Calculated properties

crystal & symmetry & method & result \\
\hline
WNbFe & Imma & HSE06 hybrid DFT & density of states within about 0.2 eV of the Fermi level 0.394 states/eV per atom; spin polarisation near the Fermi level 11.04 %; largest spin moment on one atom 2.752 μB \\
V2Fe & P-3m1 & DFT (PBEsol) & lowest optical phonon at the zone centre (negative if imaginary) 241.0 cm⁻¹ \\